First-principles data

r2SCAN+rVV10 predicts that PH$_3$ adsorbate on the clean (110) surface of tungsten (coverage 0.88 per nm², reacted: split into PH (on W) and 2 × H (on W), 2 P-H bonds opened) (remark: this method missed its lab check; other products may be lower) has a reactive adsorption energy E$_{ads}$ vs. gas-phase adsorbate (more negative = stronger binding) of -4.47 eV.
RPBE-D3//r2SCAN+rVV10 gives HBr adsorbed on Ge(100)-(2×1) with one OH and one H per dimer, all OH on the same side of the row (coverage 0.78 per nm², reacted: split into Br (unbound) and H (on O), 1 Br-H bond opened) (remark: not checked against measurements; other products may be lower) a reactive adsorption energy E$_{ads}$ vs. gas-phase adsorbate (more negative = stronger binding) of -0.81 eV.
rev-vdW-DF2 gives Cl$_2$ adsorbed at the bare (100) face of cubic TaN, distorted (coverage 0.65 per nm², reacted: split into 2 × Cl (on Ta), 1 Cl-Cl bond opened) (remark: the same calculation in r2SCAN+rVV10 missed its lab check; the thin slab distorts; the surface is metastable, as it has a lower form) a reactive adsorption energy E$_{ads}$ vs. gas-phase adsorbate (more negative = stronger binding) of -5.54 eV.
ωB97M-V//r2SCAN+rVV10 gives tBuNH2 adsorbed on Si(100)-(2×1), with one Cl on each dimer atom (coverage 0.85 per nm², reacted: its N on 1 Si, Cl came loose from the slab, and in the surface 1 Si-Cl bond opened) (remark: not checked against measurements; other products may be lower) a reactive adsorption energy E$_{ads}$ vs. gas-phase adsorbate (more negative = stronger binding) of -0.49 eV.
r2SCAN+rVV10 gives GeI$_4$ adsorbate on the clean (111) surface of copper (coverage 1.14 per nm², reacted: split into GeI (on Cu) and 3 × I (on Cu), 3 Ge-I bonds opened) (remark: this method missed its lab check) a reactive adsorption energy E$_{ads}$ vs. gas-phase adsorbate (more negative = stronger binding) of -5.39 eV.
ωB97M-V//r2SCAN+rVV10 predicts that H$_2$O on GaAs(110) with every top Ga capped by one OH and every top As capped by one H (coverage 0.74 per nm², reacted: split into OH2 (with H from the surface, unbound) and H (on O), 1 O-H bond opened) (remark: not checked against measurements; the surface is metastable, as it has a lower form; other products may be lower) has a reactive adsorption energy E$_{ads}$ vs. gas-phase adsorbate (more negative = stronger binding) of -1.00 eV.
vdW-DF2 gives H2 adsorbed on bare Mo(110) (coverage 0.89 per nm², reacted: split into 2 × H (on Mo), 1 H-H bond opened) (remark: the same calculation in r2SCAN+rVV10 missed its lab check; other products may be lower) a reactive adsorption energy E$_{ads}$ vs. gas-phase adsorbate (more negative = stronger binding) of -1.01 eV.
ωB97M-V//r2SCAN+rVV10 predicts that HNEtMe adsorbed on α-quartz SiO2(0001) with 9.7 geminal silanols per nm² (coverage 0.70 per nm², reacted: C3H10N (with H from the surface, unbound)) (remark: the same calculation in r2SCAN+rVV10 missed its lab check; other products may be lower) has a reactive adsorption energy E$_{ads}$ vs. gas-phase adsorbate (more negative = stronger binding) of -0.76 eV.
vdW-DF2 gives InCl$_3$ adsorbate on the clean (111) surface of rhodium (coverage 1.01 per nm², reacted: split into InCl (on Rh) and 2 × Cl (on Rh), 2 In-Cl bonds opened) (remark: the same calculation in r2SCAN+rVV10 missed its lab check; counts from the monomer, though the vapour can be largely dimers; other products may be lower) a reactive adsorption energy E$_{ads}$ vs. gas-phase adsorbate (more negative = stronger binding) of -2.67 eV.
RPBE-D3//r2SCAN+rVV10 predicts that HfCp2Cl2 adsorbed on hydroxylated monoclinic ZrO2(-111), with 4.5 bridging OH per nm² (coverage 0.75 per nm², reacted: split into HfC10H10Cl (on O) and Cl (on Zr), 1 Hf-Cl bond opened) (remark: not checked against measurements; other products may be lower) has a reactive adsorption energy E$_{ads}$ vs. gas-phase adsorbate (more negative = stronger binding) of -1.73 eV.
rev-vdW-DF2 predicts that GeCl$_4$ adsorbed on the Ru(0001)(2×2)-O surface with O in hcp hollows at 1/4 ML (coverage 0.99 per nm², reacted: split into GeCl2 (on O and Ru) and 2 × Cl (on Ru), 2 Ge-Cl bonds opened) (remark: not checked against measurements; other products may be lower) has a reactive adsorption energy E$_{ads}$ vs. gas-phase adsorbate (more negative = stronger binding) of -3.16 eV.
ωB97M-V//r2SCAN+rVV10 predicts that adsorption system of B$_2$H$_6$ on hydroxylated Y$_2$O$_3$(111) (bixbyite), 3.1 bridging OH nm^-2 (coverage 0.52 per nm², reacted: split into BH4 (on Y) and BH2 (on O), 2 B-H bonds opened) (remark: not checked against measurements; other products may be lower) has a reactive adsorption energy E$_{ads}$ vs. gas-phase adsorbate (more negative = stronger binding) of -2.65 eV.
rev-vdW-DF2//r2SCAN+rVV10 gives Ga(NMe2)3 adsorbed on hydroxylated β-Ga2O3(010), with 5.8 terminal OH and 5.8 bridging OH per nm² (coverage 0.73 per nm², reacted: GaC6H19N3 (with H from the surface, on Ga and O)) (remark: not checked against measurements; counts from the monomer, though the vapour can be largely dimers; other products may be lower) a reactive adsorption energy E$_{ads}$ vs. gas-phase adsorbate (more negative = stronger binding) of -2.32 eV.
vdW-DF2 gives MoCl$_5$ adsorbate on the clean (0001) surface of cobalt (coverage 1.19 per nm², reacted: split into MoCl4 (on Co) and Cl (on Co), 1 Mo-Cl bond opened) (remark: the same calculation in r2SCAN+rVV10 missed its lab check; other products may be lower) a reactive adsorption energy E$_{ads}$ vs. gas-phase adsorbate (more negative = stronger binding) of -3.18 eV.
RPBE-D3//r2SCAN+rVV10 gives acetylacetone (enol) adsorbed on aminated monoclinic HfO2(001), with 3.8 bridging NH2 and 3.8 bridging OH per nm² (coverage 0.95 per nm², reacted: split into C5H7O2 (on Hf) and H (on N), 1 O-H bond opened) (remark: not checked against measurements; the surface is metastable, as it has a lower form; other products may be lower) a reactive adsorption energy E$_{ads}$ vs. gas-phase adsorbate (more negative = stronger binding) of -1.35 eV.
rev-vdW-DF2//r2SCAN+rVV10 predicts that BF$_3$ on the unhydroxylated, clean rutile TiO$_2$(110) slab (coverage 0.87 per nm², reacted: split into BF2 (on O) and F (on Ti), 1 B-F bond opened) (remark: not checked against measurements; depends on the slab's thickness; other products may be lower) has a reactive adsorption energy E$_{ads}$ vs. gas-phase adsorbate (more negative = stronger binding) of -1.28 eV.
rev-vdW-DF2//r2SCAN+rVV10 predicts that trifluoroacetylacetone (enol) adsorbed on Si0.5Ge0.5(100)-(2×1), with one H on each dimer atom (coverage 0.82 per nm², reacted: C5H6O2F3 (with H from the surface, on Si)) (remark: not checked against measurements; one random arrangement of the alloy; other products may be lower) has a reactive adsorption energy E$_{ads}$ vs. gas-phase adsorbate (more negative = stronger binding) of -1.10 eV.
HSE06-D3//r2SCAN+rVV10 gives adsorption system of H$_2$S on hydroxylated In$_2$O$_3$(111) (bixbyite), 3.4 bridging OH nm^-2 (coverage 0.56 per nm², reacted: split into SH (on In) and H (on O), 1 S-H bond opened) (remark: not checked against measurements; other products may be lower) a reactive adsorption energy E$_{ads}$ vs. gas-phase adsorbate (more negative = stronger binding) of -1.63 eV.
ωB97M-V//r2SCAN+rVV10 gives hexafluorobutadiene adsorbed on bare AlN(10-10) (coverage 1.08 per nm², reacted: split into 3 × F (on Al) and C4F3 (on Al and N), 3 C-F bonds opened) (remark: not checked against measurements; other products may be lower) a reactive adsorption energy E$_{ads}$ vs. gas-phase adsorbate (more negative = stronger binding) of -9.59 eV.
vdW-DF2 gives SiH2Cl2 adsorbed on bare Pt(111) (coverage 0.94 per nm², reacted: split into SiCl2 (on Pt) and 2 × H (on Pt), 2 Si-H bonds opened) (remark: the same calculation in r2SCAN+rVV10 missed its lab check) a reactive adsorption energy E$_{ads}$ vs. gas-phase adsorbate (more negative = stronger binding) of -1.74 eV.
rev-vdW-DF2//r2SCAN+rVV10 predicts that SiCl4 adsorbed on bare β-Si3N4(10-10) (coverage 0.76 per nm², reacted: split into SiCl2 (on N) and 2 × Cl (on Si), 2 Si-Cl bonds opened) (remark: not checked against measurements; other products may be lower) has a reactive adsorption energy E$_{ads}$ vs. gas-phase adsorbate (more negative = stronger binding) of -6.22 eV.
r2SCAN+rVV10 gives SiH$_4$ adsorbate on the clean (110) surface of tantalum (coverage 0.81 per nm², reacted: split into SiH (on Ta) and 3 × H (on Ta), 3 Si-H bonds opened) (remark: this method missed its lab check) a reactive adsorption energy E$_{ads}$ vs. gas-phase adsorbate (more negative = stronger binding) of -4.67 eV.
ωB97M-V//r2SCAN+rVV10 predicts that WF$_6$ on clean α-Al$_2$O$_3$(0001) (coverage 0.73 per nm², reacted: split into WF4 (on Al and O) and 2 × F (on Al), 2 W-F bonds opened) (remark: not checked against measurements; other products may be lower) has a reactive adsorption energy E$_{ads}$ vs. gas-phase adsorbate (more negative = stronger binding) of -3.76 eV.
rev-vdW-DF2 gives trisilylamine adsorbed on bare NiAl(110) (coverage 1.08 per nm², reacted: split into Si3NH7 (on Al and Ni) and 2 × H (on Ni), 2 Si-H bonds opened) (remark: the same calculation in r2SCAN+rVV10 missed its lab check; other products may be lower) a reactive adsorption energy E$_{ads}$ vs. gas-phase adsorbate (more negative = stronger binding) of -2.13 eV.